## Mn(SCN)2 (C2/m)
r2SCAN+rVV10 results
exfoliation energy: 13.8 meV/Å²
exfoliation energy without the dispersion term: 3.4 meV/Å²

## GeNb4Se8 (P63mc, hexagonal)
r2SCAN+rVV10 results
exfoliation energy: 28.7 meV/Å²
exfoliation energy without the dispersion term: 6.1 meV/Å²